| Crystal | Space group | Case | Functional | Volume [Å³/atom] |
|---|---|---|---|---|
| O6 Pb2 Sn1 Ti1 | Fm3̄m | - | DFT (LDA) | 12.4 |
| LaBiFe2O6 | R3 | - | DFT-PBEsol | 11.3 |
| ordered CdS₀.₅Te₀.₅ | P4/mmm | - | DFT-PBE | 25.0 |
| Hf2 Mo1 O8 Ti1 | Cm | - | DFT-PBEsol | 13.4 |
| Cd3 S3 Se1 Zn1 | R3m | - | Stillinger-Weber (force field) | 24.3 |
| TaNbGe2 | R-3m | - | DFT (r2SCAN) | 18.1 |
| Ni1 Si4 Ti1 | R3̄m | +1% uniaxial strain along [11-20] | DFT (LDA) | 14.2 |
| AlNbO₄ (aluminium niobate) | P4̄m2 | - | MACE-MPA-0 (machine-learned potential) | 10.2 |
| Al1 Ga1 N1 P1 | P3m1 | +1% biaxial strain in the (0001) plane | DFT (LDA) | 15.0 |
| HfTi3Si4 | Pm | - | DFT (LDA) | 14.8 |
| SnSSe | P-3m1 | - | PBE+D3(BJ) | 24.0 |
| Al1 Cu2 In1 O4 | P3̄m1 | -1.5% uniaxial strain along [0001] | MACE-MPA-0 (machine-learned potential) | 12.2 |